According to DFT-HSE06, Bi2CdSr2 (Cmc21) has a volumetric mass density of 6.551 g cm⁻³, an average nearest-neighbour interatomic distance of 3.136 angstrom, an a-axis length of 4.877 angstrom, a b of 18.28 angstrom, a unit-cell edge length c of 8.026 angstrom and an average distance from the Bi site to its first coordination shell of 3.279 angstrom.

At the DFT-r2SCAN level, AgNi4 (Immm) shows a volumetric mass density of 9.533 g cm⁻³, an average nearest-neighbour interatomic distance of 2.436 angstrom and a mean separation ⟨d⟩ between nickel and its 12 closest neighbors of 2.549 angstrom.

At the DFT-r2SCAN level, Cd4S3Se2Sr (Immm) shows a volumetric mass density of 5.771 g cm⁻³, an average nearest-neighbour interatomic distance of 2.769 angstrom, an a-axis length of 4.002 angstrom, a b of 5.696 angstrom, a unit-cell edge length c of 19.98 angstrom and a ⟨d⟩ from the Cd site to its 6 NNs of 2.806 angstrom.

At the DFT-r2SCAN level, Hg3SSeTe (Cc) shows a volumetric mass density of 7.720 g cm⁻³, an average nearest-neighbour interatomic distance of 2.634 angstrom, an a-axis length of 7.615 angstrom, a b of 13.22 angstrom, a unit-cell edge length c of 7.610 angstrom and an angle β between the conventional lattice vectors a and c of 109.3 deg.

At the DFT-r2SCAN level, AuTi2 (I4/mmm) shows a volumetric mass density of 9.538 g cm⁻³, an average nearest-neighbour interatomic distance of 2.824 angstrom, an a-axis length of 3.020 angstrom, a unit-cell edge length c of 11.17 angstrom and a ⟨d⟩ from the Au site to its 12 NNs of 2.902 angstrom.

At the DFT-r2SCAN level, K2HgSiS3Se (Cm) shows a volumetric mass density of 3.763 g cm⁻³, an average nearest-neighbour interatomic distance of 2.455 angstrom, an a-axis length of 7.869 angstrom, a b of 7.892 angstrom, a unit-cell edge length c of 7.138 angstrom and an angle β between the conventional lattice vectors a and c of 106.3 deg.

At the DFT-HSE06 level, antimony selenide (Fdd2) shows a volumetric mass density of 5.088 g cm⁻³, an average nearest-neighbour interatomic distance of 2.657 angstrom, an a-axis length of 12.46 angstrom, a b of 13.29 angstrom and an average distance from the Se site to its first coordination shell of 3.097 angstrom. Experimentally, Sb2Se3 (orthorhombic, Pnma) has a density of 5.81 g/cm³.

According to DFT-r2SCAN, Ti2AuH2 (I4/mmm) has a volumetric mass density of 8.944 g cm⁻³, an average nearest-neighbour interatomic distance of 2.092 angstrom, an a-axis length of 2.963 angstrom, a unit-cell edge length c of 12.47 angstrom and a ⟨d⟩ from the Au site to its 8 NNs of 2.842 angstrom.

At the DFT-r2SCAN level, Cr3MoRu2 (R-3m) shows a volumetric mass density of 9.721 g cm⁻³, an average nearest-neighbour interatomic distance of 2.513 angstrom, an a-axis length of 4.739 angstrom, a unit-cell edge length c of 11.96 angstrom, a mean separation ⟨d⟩ between chromium and its 6 closest neighbors of 2.386 angstrom and a mean separation ⟨d⟩ between molybdenum and its 6 closest neighbors of 2.418 angstrom.

At the DFT-r2SCAN level, LaAlF6 (Fm-3m) shows a volumetric mass density of 3.275 g cm⁻³, an average nearest-neighbour interatomic distance of 1.873 angstrom, an a-axis length of 8.280 angstrom and a ⟨d⟩ from the La site to its 6 NNs of 2.332 angstrom.

At the DFT-r2SCAN level, CdS2Sn (P4/mmm) shows a volumetric mass density of 5.509 g cm⁻³, an average nearest-neighbour interatomic distance of 2.809 angstrom, an a-axis length of 3.980 angstrom, a unit-cell edge length c of 5.618 angstrom and a ⟨d⟩ from the Sn site to its 6 NNs of 2.812 angstrom.

According to DFT-r2SCAN, Ag2AlSc3 (P-3m1) has a volumetric mass density of 5.271 g cm⁻³, an average nearest-neighbour interatomic distance of 2.891 angstrom, an a-axis length of 4.812 angstrom, a unit-cell edge length c of 5.930 angstrom and a ⟨d⟩ from the Sc site to its 14 NNs of 3.153 angstrom.